First-principles data

1. NaU2Se6 (Immm, No. 71): r2SCAN+rVV10 mean Bader charge on sodium atoms 0.88 e, mean Bader charge on uranium atoms 1.97 e, mean Bader charge on selenium atoms -0.80 e
2. CaPtCd2 (Pnma): DFT-r2SCAN mean Bader charge on calcium atoms 1.40 e, mean Bader charge on platinum atoms -1.38 e, mean Bader charge on cadmium atoms -0.01 e
3. kingite (Al3(PO4)2F3·7H2O): r2SCAN+rVV10 mean Bader charge on aluminum atoms 2.63 e, mean Bader charge on hydrogen atoms 0.65 e, mean Bader charge on phosphorus atoms 3.91 e, mean Bader charge on oxygen atoms -1.47 e, mean Bader charge on fluorine atoms -0.89 e
4. LiSr2PtO6 (P21/c): DFT-r2SCAN mean Bader charge on lithium atoms 0.91 e, mean Bader charge on strontium atoms 1.65 e, mean Bader charge on platinum atoms 2.08 e, mean Bader charge on oxygen atoms -1.05 e
5. Hf6AlSn2 (P-62m): DFT-r2SCAN mean Bader charge on hafnium atoms 0.88 e, mean Bader charge on aluminum atoms -1.67 e, mean Bader charge on tin atoms -1.82 e
6. Zr2AuAl (I4/mmm, No. 139): DFT-r2SCAN mean Bader charge on zirconium atoms 1.11 e, mean Bader charge on gold atoms -1.95 e, mean Bader charge on aluminum atoms -0.26 e
7. Cs2HgZrSe4 (Fddd, No. 70): r2SCAN+rVV10 mean Bader charge on cesium atoms 0.81 e, mean Bader charge on mercury atoms 0.25 e, mean Bader charge on zirconium atoms 1.87 e, mean Bader charge on selenium atoms -0.94 e
8. Sr4Bi6Se13 (P21/m, No. 11): r2SCAN+rVV10 mean Bader charge on strontium atoms 1.53 e, mean Bader charge on bismuth atoms 1.12 e, mean Bader charge on selenium atoms -0.99 e
9. CaGa4S7 (Pmn21, No. 31): DFT-r2SCAN mean Bader charge on calcium atoms 1.59 e, mean Bader charge on gallium atoms 1.31 e, mean Bader charge on sulfur atoms -0.98 e
10. CaSc3Pt8 (R3m, No. 160): DFT-r2SCAN mean Bader charge on calcium atoms 1.39 e, mean Bader charge on scandium atoms 1.68 e, mean Bader charge on platinum atoms -0.80 e
11. LaZn3Ga2 (C2/m, No. 12): DFT-r2SCAN mean Bader charge on lanthanum atoms 1.43 e, mean Bader charge on zinc atoms -0.11 e, mean Bader charge on gallium atoms -0.56 e
12. TiMo2Ge6 (C222, No. 21): DFT-r2SCAN mean Bader charge on titanium atoms 1.29 e, mean Bader charge on molybdenum atoms 0.40 e, mean Bader charge on germanium atoms -0.35 e
13. SrRh6Sn6 (Immm, No. 71): DFT-r2SCAN mean Bader charge on strontium atoms 1.31 e, mean Bader charge on rhodium atoms -0.63 e, mean Bader charge on tin atoms 0.41 e
14. Cu2Sc2O5 (Pna21, No. 33): DFT-r2SCAN mean Bader charge on copper atoms 1.13 e, mean Bader charge on scandium atoms 2.12 e, mean Bader charge on oxygen atoms -1.30 e
15. ZrNbBi (I4/mmm, No. 139): DFT-r2SCAN mean Bader charge on zirconium atoms 1.18 e, mean Bader charge on niobium atoms 0.21 e, mean Bader charge on bismuth atoms -1.39 e
16. C13H11ClO4 (P-1, No. 2): r2SCAN+rVV10 mean Bader charge on carbon atoms 0.32 e, mean Bader charge on hydrogen atoms 0.08 e, mean Bader charge on oxygen atoms -1.20 e, mean Bader charge on chlorine atoms -0.30 e
17. Sr2Pd2In (Immm, No. 71): DFT-r2SCAN mean Bader charge on strontium atoms 1.31 e, mean Bader charge on palladium atoms -1.13 e, mean Bader charge on indium atoms -0.36 e
18. Zr3Zn3O (Fd-3m, No. 227): DFT-r2SCAN mean Bader charge on zirconium atoms 1.17 e, mean Bader charge on zinc atoms -0.66 e, mean Bader charge on oxygen atoms -1.51 e
19. CaMg2Au8 (C2/m): DFT-r2SCAN mean Bader charge on calcium atoms 1.41 e, mean Bader charge on magnesium atoms 1.64 e, mean Bader charge on gold atoms -0.59 e
20. La2AgZn16 (R3m, No. 160): DFT-r2SCAN mean Bader charge on lanthanum atoms 1.40 e, mean Bader charge on silver atoms -0.44 e, mean Bader charge on zinc atoms -0.15 e
21. MnGe13Si17P (Pm): DFT-r2SCAN mean Bader charge on manganese atoms 0.72 e, mean Bader charge on germanium atoms -0.19 e, mean Bader charge on silicon atoms 0.17 e, mean Bader charge on phosphorus atoms -1.23 e
22. Nb3Si (I-4): DFT-r2SCAN mean Bader charge on niobium atoms 0.51 e, mean Bader charge on silicon atoms -1.52 e
23. CuMnPtS4 (Imma, No. 74): DFT-r2SCAN mean Bader charge on copper atoms 0.60 e, mean Bader charge on manganese atoms 1.33 e, mean Bader charge on platinum atoms 0.55 e, mean Bader charge on sulfur atoms -0.62 e
24. Ba6Gd2W3O18 (R-3m, No. 166): DFT-r2SCAN mean Bader charge on barium atoms 1.61 e, mean Bader charge on gadolinium atoms 2.11 e, mean Bader charge on tungsten atoms 3.12 e, mean Bader charge on oxygen atoms -1.29 e
25. alpha-ScO(OH): DFT-r2SCAN mean Bader charge on scandium atoms 2.12 e, mean Bader charge on oxygen atoms -1.37 e, mean Bader charge on hydrogen atoms 0.62 e
26. TbCrO4 (I4122, No. 98): r2SCAN+U mean Bader charge on terbium atoms 2.27 e, mean Bader charge on chromium atoms 2.11 e, mean Bader charge on oxygen atoms -1.10 e
27. Ca2NiSn3 (Fmmm, No. 69): DFT-r2SCAN mean Bader charge on calcium atoms 1.42 e, mean Bader charge on nickel atoms -0.63 e, mean Bader charge on tin atoms -0.73 e
28. Ba2ZrTe4 (P21/m): r2SCAN+rVV10 mean Bader charge on barium atoms 1.44 e, mean Bader charge on zirconium atoms 1.68 e, mean Bader charge on tellurium atoms -1.14 e
29. Ba7SrPt3 (Cm, No. 8): r2SCAN+rVV10 mean Bader charge on barium atoms 0.70 e, mean Bader charge on strontium atoms 0.89 e, mean Bader charge on platinum atoms -1.88 e
30. CsBeInI4 (P21/m): r2SCAN+rVV10 mean Bader charge on cesium atoms 0.83 e, mean Bader charge on beryllium atoms 1.62 e, mean Bader charge on indium atoms 0.68 e, mean Bader charge on iodine atoms -0.78 e
31. HfPt4Cu3 (I4/mmm, No. 139): DFT-r2SCAN mean Bader charge on hafnium atoms 1.95 e, mean Bader charge on platinum atoms -0.71 e, mean Bader charge on copper atoms 0.29 e
32. Fe2TiGe (P4/mmm, No. 123): DFT-r2SCAN mean Bader charge on iron atoms -0.16 e, mean Bader charge on titanium atoms 1.29 e, mean Bader charge on germanium atoms -0.98 e